Computed values

- the reaction Rh(CH2CHCH2)2* → Rh(CH2CHCH2)(CH2CHCH)* + H* on Si-terminated MnP-type RhSi(011) (axes b < a < c): r2SCAN+rVV10//rev-vdW-DF2 (remark: the same calculation in rev-vdW-DF2 missed its lab check) activation barrier from the adsorbed reactant 0.74 eV